Simulation summary

We ran r²SCAN ΔSCF on r²SCAN+rVV10 geometries on a surface O atom (bonded to H and Zn, and to Zn of the adsorbate; 0.6 Å above the adsorbate-free surface's top heavy atom) beside the adsorbed product of the step O-ZnEt* + N2O → O-Zn(OEt)* + N2 (earlier: ZnEt2 binds at O-H and loses Et as C2H6) on hydroxylated w-ZnO(0001) with a bridging OH coverage of 5.6 nm⁻² (coverage 0.92 per nm²) (remark: its lab check passed, but had no case like this; the slab has an unscreened polarization field; the product may have lower forms) and found that its screening component of the substrate-referenced oxygen 1s binding-energy shift is 1.23 eV.